Calculated properties

AlN [P63mc], ordered alloy with Ca on 1 of 8 Al sites, wurtzite structure, neutral Al7CaN8 cell of symmetry Cm, in shear on (10-10) along [-12-10], other stresses relaxed by r2SCAN meta-GGA (remark: the cell distorts with no load, and only one orientation of that was followed) -> separation of the aluminum–nitrogen neighbours most extended by the load when sheared to 0% strain 1.914 angstrom, separation of the aluminum–nitrogen neighbours most extended by the load when sheared to 1.4% strain 1.914 angstrom, separation of the aluminum–nitrogen neighbours most extended by the load when sheared to 3.5% strain 1.915 angstrom, separation of the aluminum–nitrogen neighbours most extended by the load when sheared to 7% strain 1.920 angstrom, separation of the aluminum–nitrogen neighbours most extended by the load when sheared to 10.5% strain 1.929 angstrom, separation of the aluminum–nitrogen neighbours most extended by the load when sheared to 14% strain 1.942 angstrom